Computed values

crystal & symmetry & functional & result \\
\hline
Ca10V6O25 & P-6, No. 174 & r2SCAN with spin–orbit coupling & spin splitting ΔEVB 0.00 meV; conduction-band spin splitting 0.00 meV \\
calcium metaborate & P6_3, No. 173 & r2SCAN with spin–orbit coupling & spin splitting ΔEVB 0.00 meV; conduction-band spin splitting 0.00 meV \\
Ca8AuP5 & I-4, No. 82 & r2SCAN with spin–orbit coupling & spin splitting ΔEVB 19 meV; conduction-band spin splitting 400 meV \\
W3MoTe6Se2 & P3m1, No. 156 & r2SCAN with spin–orbit coupling & spin splitting ΔEVB 6 meV; conduction-band spin splitting 17 meV \\
RaCa2MgSi2O8 & P-3, No. 147 & r2SCAN with spin–orbit coupling & spin splitting ΔEVB 0.00 meV; α (VB spin splitting) 0.00 eV Å; conduction-band spin splitting 0.00 meV; conduction band spin splitting parameter αc 0.00 eV Å \\
C7H13N5 & P-1, No. 2 & r2SCAN with spin–orbit coupling & spin splitting ΔEVB 0.00 meV; α (VB spin splitting) 0.00 eV Å; conduction-band spin splitting 0.00 meV; conduction band spin splitting parameter αc 0.00 eV Å \\
SrIn2N2 & P6_3/mmc, No. 194 & r2SCAN with spin–orbit coupling & spin splitting ΔEVB 0.00 meV; α (VB spin splitting) 0.00 eV Å; conduction-band spin splitting 0.00 meV; conduction band spin splitting parameter αc 0.00 eV Å \\
aluminum selenide & Pnma, No. 62 & r2SCAN with spin–orbit coupling & spin splitting ΔEVB 0.00 meV; α (VB spin splitting) 0.00 eV Å; conduction-band spin splitting 0.00 meV; conduction band spin splitting parameter αc 0.00 eV Å \\
C6H6BiCl4N3 & P-1, No. 2 & r2SCAN with spin–orbit coupling & spin splitting ΔEVB 0.00 meV; α (VB spin splitting) 0.00 eV Å; conduction-band spin splitting 0.00 meV; conduction band spin splitting parameter αc 0.00 eV Å \\
Cs2Pb(CO3)2 & R-3m, No. 166 & r2SCAN with spin–orbit coupling & spin splitting ΔEVB 0.00 meV; α (VB spin splitting) 0.00 eV Å; conduction-band spin splitting 0.00 meV; conduction band spin splitting parameter αc 0.00 eV Å \\
C13H22N2O2 & P-1, No. 2 & r2SCAN with spin–orbit coupling & spin splitting ΔEVB 0.00 meV; α (VB spin splitting) 0.00 eV Å; conduction-band spin splitting 0.00 meV; conduction band spin splitting parameter αc 0.00 eV Å \\
InHfF5 & P2_1/c, No. 14 & r2SCAN with spin–orbit coupling & spin splitting ΔEVB 0.00 meV; α (VB spin splitting) 0.00 eV Å; conduction-band spin splitting 0.00 meV; conduction band spin splitting parameter αc 0.00 eV Å \\